DFT results

According to HSE06 on r2SCAN+rVV10 geometries, a vacuum-separated HfO₂ (110) slab containing 6 cation planes and constructed from the tetragonal structure (space group P42/nmc) (indexed in a 3.6 × 3.6 × 5.2 Å basis, double-sided HF adsorption, 1 per side per 26 Å² cell) (remark: not checked against measurements; it may have no barrier to the lower form; sensitive to the arrangement of H; only metastable) has an absolute vacuum-level difference between the two surfaces of 0.02 eV.

At the HSE06 on r2SCAN+rVV10 geometries level, an isolated slab with 6 metal-atom layers built from bulk antipolar Pbca Hf₀.₅Zr₀.₅O₂ in the (100) orientation (cations ordered in alternating Hf and Zr planes, 1 H₂O added to each face of the 27 Å² surface cell, Miller indices for a 10.0 × 5.2 × 5.1 Å cell) (remark: not checked against measurements; sensitive to the arrangement of H) shows an absolute vacuum-level difference between the two surfaces of 0.00 eV and a shift in bulk-based ionization potential from the bare-slab value (averaged over both surfaces) of -0.83 eV.

At the r2SCAN on r2SCAN+rVV10 geometries level, a free-standing ZrO₂ slab (parent phase: monoclinic P21/c, orientation: (1̄11), cation layers: 5) (H₂O uptake: 2 per 44 Å² per face) (remark: not checked against measurements; sensitive to the arrangement of H) shows an absolute vacuum-level difference between the two surfaces of 0.00 eV.

According to HSE06 on r2SCAN+rVV10 geometries, the 6-cation-layer brookite TiO₂(100) slab in vacuum (indexed in a 9.2 × 5.4 × 5.1 Å basis, double-sided H₂O adsorption, 3 per side per 28 Å² cell) (remark: not checked against measurements; some molecules are loosely bound and turn easily; sensitive to the arrangement of H) has an absolute vacuum-level difference between the two surfaces of 0.03 eV and a shift in bulk-based ionization potential from the bare-slab value (averaged over both surfaces) of -1.17 eV.